{"compound": "a Si dangling bond (backed by two Si and one O) near the interface of HfO2 on Si(001)", "system": "0.4 Å into the Si from interface 1, the upper (001) face of Si against HfO2, total charge 0, reaction: Si-H + H′2 → Si-H′ + HH′", "method": "r2SCAN + transition-state theory with a kT/h prefactor", "remark": "one path at one site in one model; the products have a lower arrangement; the same calculation in HSE06 missed its lab check", "log10 of the backward rate constant in s⁻¹, including ZPE correction, at 125 °C": -10.6, "log10 of the backward rate constant in s⁻¹, including ZPE correction, at 400 °C": -0.7}
{"compound": "a Si dangling bond (backed by two O and one Si) near the interface of SiO2 on Si0.75Ge0.25(110) strained to Si", "system": "1.4 Å into the amorphous SiO2 from interface 1, total charge 0, reaction: Si-H + HCl → Si-Cl + H2", "method": "HISS + transition-state theory with a kT/h prefactor", "remark": "one path at one site in one model; the products have a lower arrangement; not checked against measurements", "log10 of the backward rate constant in s⁻¹, including ZPE correction, at 125 °C": -8.8, "log10 of the backward rate constant in s⁻¹, including ZPE correction, at 400 °C": 0.3}
{"compound": "an O vacancy near the interface of HfO2 on Ga-terminated GaAs(001)", "system": "0.1 Å into the GaAs from interface 1, the upper cation-terminated (001) face of GaAs against HfO2, total charge 0, reaction: the O vacancy + H2 → 2 H on its cations", "method": "r2SCAN+rVV10 + transition-state theory with a kT/h prefactor", "remark": "one path at one site in one model; the products have a lower arrangement; not checked against measurements", "log10 of the backward rate constant in s⁻¹, including ZPE correction, at 125 °C": -0.4, "log10 of the backward rate constant in s⁻¹, including ZPE correction, at 400 °C": 5.3}
{"compound": "silicon dangling bond with three oxygen back bonds near the interface between SiO₂ and the polar surfaces of 4H-SiC", "system": "4.6 Å into the amorphous SiO2 from interface 1, the Si face, (0001), of 4H-SiC against SiO2, total charge +1, reaction: Si-H → bare Si + H on a nearby anion", "method": "HISS + transition-state theory with a kT/h prefactor", "remark": "one path at one site in one model; the products have a lower arrangement; the same calculation in HSE06 missed its lab check", "log10 of the backward rate constant in s⁻¹, including ZPE correction, at 125 °C": 5.2, "log10 of the backward rate constant in s⁻¹, including ZPE correction, at 400 °C": 8.6}
{"compound": "a Si dangling bond (backed by two Si and one O) near the interface of Al2O3 on Si(001)", "system": "0.6 Å into the Si from interface 2, the lower (001) face of Si against Al2O3, total charge 0, reaction: Si• + HF → Si-F + H", "method": "r2SCAN+rVV10 + transition-state theory with a kT/h prefactor", "remark": "one path at one site in one model; the released atom ends up bonded, not free; an end point may not be fully relaxed; more than one step, with one saddle converged; not checked against measurements", "log10 of the backward rate constant in s⁻¹, including ZPE correction, at 125 °C": -8.8, "log10 of the backward rate constant in s⁻¹, including ZPE correction, at 400 °C": 0.3}
{"compound": "In dangling-bond defect (two In–P back bonds, one In–O) in the interfacial region of Al₂O₃ on In-terminated InP(001)", "system": "0.4 Å into the InP from interface 2, the lower cation-terminated (001) face of InP against Al2O3, total charge 0, reaction: In-H + H2O → In-OH + H2", "method": "r2SCAN + transition-state theory with a kT/h prefactor", "remark": "one path at one site in one model; an end point may not be fully relaxed; not checked against measurements", "log10 of the backward rate constant in s⁻¹, including ZPE correction, at 125 °C": -2.9, "log10 of the backward rate constant in s⁻¹, including ZPE correction, at 400 °C": 3.8}
{"compound": "vacant O site near the interface of orthorhombic-phase HfO₂(100) on amorphous SiO₂", "system": "5.0 Å into the amorphous SiO2 from interface 1, total charge +1, reaction: Si-H-Si → Si-Si + H on a nearby anion", "method": "r2SCAN + transition-state theory with a kT/h prefactor", "remark": "one path at one site in one model; may include a change elsewhere in the stack; the end differs between HSE06 and r2SCAN; not checked against measurements", "log10 of the backward rate constant in s⁻¹, including ZPE correction, at 125 °C": 11.0, "log10 of the backward rate constant in s⁻¹, including ZPE correction, at 400 °C": 12.0}
{"compound": "SiO₂ on (001) silicon", "system": "Si dangling bond (backed by three Si, a centre of the Pb family) near the interface, 0.9 Å into the Si from interface 1, total charge 0, reaction: Si-F + H2O → Si-OH + HF", "method": "r2SCAN + transition-state theory with a kT/h prefactor", "remark": "one path at one site in one model; the products have a lower arrangement; not checked against measurements", "log10 of the backward rate constant in s⁻¹, including ZPE correction, at 125 °C": 3.5, "log10 of the backward rate constant in s⁻¹, including ZPE correction, at 400 °C": 7.6}